DFT results

Within RPBE on rescaled r2SCAN geometries, a substrate-free layer, 2.19 nm thick, parallel to the (100) plane of PtAl in P2_13 (18 atomic layers, both surfaces Al/Pt-terminated and cut 0.92 Å above the next Al/Pt plane, T = 300 K, transport along the lower-conductivity in-plane <100> direction) (remark: not checked against measurements) is found to have a Sharvin conductance per unit width with EF shifted by -0.2 eV of 8.33 G₀/nm, a Sharvin conductance per unit width with EF shifted by -0.1 eV of 7.25 G₀/nm, a Sharvin conductance per unit width with EF shifted by +0.1 eV of 5.45 G₀/nm and a Sharvin conductance per unit width with EF shifted by +0.2 eV of 6.68 G₀/nm.
Within r2SCAN, a substrate-free layer, 1.93 nm thick, parallel to the (001) plane of Al3Ti in I4/mmm (D022 structure, 9 atomic layers, both faces Al-terminated, 300 K, current along [110]) (remark: not checked against measurements) is found to have a Sharvin conductance per unit width with EF shifted by -0.2 eV of 9.36 G₀/nm, a Sharvin conductance per unit width with EF shifted by -0.1 eV of 8.77 G₀/nm, a Sharvin conductance per unit width with EF shifted by +0.1 eV of 8.25 G₀/nm and a Sharvin conductance per unit width with EF shifted by +0.2 eV of 8.72 G₀/nm.
Within PBEsol on rescaled r2SCAN geometries, a substrate-free layer, 1.78 nm thick, parallel to the (111) plane of Ir in Fm-3m (8-layer slab at 300 K, current in the [1-21] direction) (remark: not checked against measurements) is found to have a width-normalised Sharvin conductance GSh/W of 38.3 G₀/nm, a Sharvin conductance per unit cross section GSh/A of 1.68 ×10¹⁵ S/m², a ballistic conductance per unit area relative to bulk of 0.828 and a ratio of electrical conductivity to that of the bulk for a common constant relaxation time of 0.713.
A substrate-free layer, 1.14 nm thick, parallel to the (110) plane of Cu in Fm-3m (9-layer slab at 300 K, current in the [1-10] direction) was studied in PBEsol on rescaled r2SCAN geometries (remark: not checked against measurements), where its width-normalised Sharvin conductance GSh/W equals 17.3 G₀/nm, its Sharvin conductance per unit cross section GSh/A equals 1.18 ×10¹⁵ S/m², its ballistic conductance per unit area relative to bulk equals 0.998 and its ratio of electrical conductivity to that of the bulk for a common constant relaxation time equals 0.978.
A substrate-free layer, 0.76 nm thick, parallel to the (10-10) plane of WC in P-6m2 (6 atomic layers thick, inequivalent surfaces, C termination on top, current in the [1-210] direction at 300 K) was studied in PBEsol on rescaled r2SCAN geometries (remark: not checked against measurements; a lower magnetic state may have been missed; functionals differ widely on its moments), where its Sharvin conductance per unit width with EF shifted by -0.2 eV equals 13.2 G₀/nm, its Sharvin conductance per unit width with EF shifted by -0.1 eV equals 12.9 G₀/nm, its Sharvin conductance per unit width with EF shifted by +0.1 eV equals 9.33 G₀/nm and its Sharvin conductance per unit width with EF shifted by +0.2 eV equals 7.80 G₀/nm.
Within RPBE on rescaled r2SCAN geometries, a substrate-free layer, 1.19 nm thick, parallel to the (111) plane of ZrN in Fm-3m (9 atomic planes, both outermost planes Zr, [10-1] transport at 300 K) (remark: not checked against measurements) is found to have a Sharvin conductance per unit width with EF shifted by -0.2 eV of 10.4 G₀/nm, a Sharvin conductance per unit width with EF shifted by -0.1 eV of 9.80 G₀/nm, a Sharvin conductance per unit width with EF shifted by +0.1 eV of 9.22 G₀/nm and a Sharvin conductance per unit width with EF shifted by +0.2 eV of 9.77 G₀/nm.
Within PBEsol on rescaled r2SCAN geometries, a substrate-free layer, 1.12 nm thick, parallel to the (10-10) plane of MoP in P-6m2 (8-atomic-layer slab with inequivalent surfaces, ordered F overlayer adsorbed on the P-terminated top at a coverage of 9.7 atoms nm⁻², current in the [1-210] direction at 300 K) (remark: not checked against measurements) is found to have a Sharvin conductance per unit width with EF shifted by -0.2 eV of 8.87 G₀/nm, a Sharvin conductance per unit width with EF shifted by -0.1 eV of 8.23 G₀/nm, a Sharvin conductance per unit width with EF shifted by +0.1 eV of 8.20 G₀/nm and a Sharvin conductance per unit width with EF shifted by +0.2 eV of 8.46 G₀/nm.
Within PBEsol on rescaled r2SCAN geometries, a substrate-free layer, 0.71 nm thick, parallel to the (100) plane of CoSi2 in Fm-3m (conduction along [001] at 300 K, ordered array of 7.1 nitrogen adatoms per nm² on the upper face of 5 atomic layers ending in silicon on both sides) (remark: not checked against measurements) is found to have a Sharvin conductance per unit width with EF shifted by -0.2 eV of 5.40 G₀/nm, a Sharvin conductance per unit width with EF shifted by -0.1 eV of 5.01 G₀/nm, a Sharvin conductance per unit width with EF shifted by +0.1 eV of 4.88 G₀/nm and a Sharvin conductance per unit width with EF shifted by +0.2 eV of 4.94 G₀/nm.